Simulation summary

Calculations on PdHgSn in F$\bar{4}$3m with r²SCAN yield a total magnetic moment per atom of 0.00 μ_B/atom.

Calculations on MnCoGe$_{2}$ in Pmn2$_{1}$ with PBE yield a total magnetic moment per atom of 0.69 μ_B/atom.

Calculations on TlSnI3 in Cmcm with r2SCAN+rVV10 yield a total magnetic moment per atom of 0.00 μ_B/atom.

With r²SCAN, we obtain for Gd$_{3}$Sn in Pm$\bar{3}$m a total magnetic moment per atom of 5.97 μ_B/atom.

With r2SCAN+U, we obtain for NaMnPd$_{2}$O$_{6}$ in C2/m (remark: the magnetic order is undecided) a total magnetic moment per atom of 0.40 μ_B/atom.

Calculations on LaPdSnGe$_{2}$ in P4mm with PBEsol yield a total magnetic moment per atom of 0.00 μ_B/atom.

With r2SCAN+rVV10, we obtain for AlRuO4 in I41md a total magnetic moment per atom of 0.00 μ_B/atom.

With r2SCAN+rVV10, we obtain for RhSbTe in P2$_{1}$3 a total magnetic moment per atom of 0.00 μ_B/atom.

Calculations on Ca$_{2}$GdO$_{2}$(BO$_{3}$) in C2/m with r²SCAN yield a total magnetic moment per atom of 0.00 μ_B/atom.

Calculations on PuNb2O6 in Pmc21 with r²SCAN yield a total magnetic moment per atom of 0.00 μ_B/atom.

With PBE, we obtain for BaSiO$_{3}$ in P2$_{1}$2$_{1}$2$_{1}$ a total magnetic moment per atom of 0.00 μ_B/atom.

Calculations on V$_{2}$Ni$_{21}$B$_{6}$ in Fm$\bar{3}$m with r²SCAN (remark: the magnetic order is undecided) yield a total magnetic moment per atom of 0.02 μ_B/atom.

Calculations on EuZnF$_{4}$ in I4$_{1}$/a with r²SCAN (remark: the magnetic order is undecided) yield a total magnetic moment per atom of 1.16 μ_B/atom.

With r2SCAN+rVV10, we obtain for WMoSe$_{2}$S$_{2}$ in P$\bar{6}$m2 a total magnetic moment per atom of 0.00 μ_B/atom.

Calculations on W$_{2}$Ru$_{5}$SnB$_{2}$ in Cmmm with PBE yield a total magnetic moment per atom of 0.00 μ_B/atom.

With r²SCAN, we obtain for MgBe$_{2}$O$_{3}$ in P3m1 a total magnetic moment per atom of 0.00 μ_B/atom.

With r²SCAN, we obtain for ScZrSiP in Cmcm a total magnetic moment per atom of 0.00 μ_B/atom.

Calculations on AlVBO$_{4}$ in Cmcm with r2SCAN+U yield a total magnetic moment per atom of 0.00 μ_B/atom.

Calculations on Mn4Mo3O13 in R3 with r2SCAN+U yield a total magnetic moment per atom of 0.00 μ_B/atom.

Calculations on TaRuP in Pnma with PBE yield a total magnetic moment per atom of 0.00 μ_B/atom.

Calculations on AgF$_{2}$ in Immm with r2SCAN+rVV10 yield a total magnetic moment per atom of 0.00 μ_B/atom.

Calculations on Zr$_{2}$V$_{3}$Al in P6$_{3}$/mmc with r²SCAN yield a total magnetic moment per atom of 0.17 μ_B/atom.

Calculations on B₂IrOsY in C2/c with r²SCAN yield a total magnetic moment per atom of 0.00 μ_B/atom.

With PBE, we obtain for AgLa$_{2}$CoO$_{6}$ in P2$_{1}$/c a total magnetic moment per atom of 0.20 μ_B/atom.